[DFT-PBE] Be3 S4 Se2 Zn3 (Cm): hole conductivity effective mass (directional harmonic mean) = 0.429 m_e